We ran DFT (r2SCAN) on the Mn-Fe-Co compound MnFe₃Co (space group Cm) (remark: doubtful; without LO-TO splitting) and found that its top zone-centre optical mode is 285 cm^-1.